DFT results

Task: estimate the DFT (PBE) result for ZnCdMgO3 [Imm2, no. 44] (+3% uniaxial strain along [100]).
Answer: a 3.474 angstrom, unit-cell edge length b 3.407 angstrom, length of lattice vector c 14.01 angstrom, mass per unit volume 5.011 g/cm3, mean nearest-neighbour (NN) spacing 2.045 angstrom and minimum distance from O to its nearest neighbors 1.999 angstrom

Task: estimate the DFT (PBEsol) result for TiZrHfGeO8 [I-4, no. 82].
Answer: a 4.907 angstrom, length of lattice vector c 10.43 angstrom, mass per unit volume 6.855 g/cm3, mean nearest-neighbour (NN) spacing 1.874 angstrom, minimum distance from Ti to its nearest neighbors 1.857 angstrom and longest Ti–X distance (X = first-shell neighbor) 1.857 angstrom

Q: What does PBE+U give for IrMnCa3O6 [R-3c, no. 167]?
A: The a is 9.282 angstrom and the length of lattice vector c is 11.14 angstrom.

Q: What does DFT (PBE) give for SnTiSr2O6 [I4/m, no. 87] (at 6 GPa)?
A: The a is 5.580 angstrom, the length of lattice vector c is 8.039 angstrom, the mass per unit volume is 5.809 g/cm3, the mean nearest-neighbour (NN) spacing is 2.091 angstrom, the minimum distance from Ti to its nearest neighbors is 1.954 angstrom and the longest Ti–X distance (X = first-shell neighbor) is 1.961 angstrom.